Q: What does RPBE on rescaled rev-vdW-DF2 geometries give for B absorbed interstitially just under the (111) surface of Al (2.0 boron atoms per nm², in the most stable of the sites lying up to 2.15 Å under the surface) (remark: the same calculation in rev-vdW-DF2 missed its lab check on pure metals; reference state: a whole plane shifted sideways, so it may depend on the slab's size)?
A: The energy relative to B on the surface is -0.17 eV.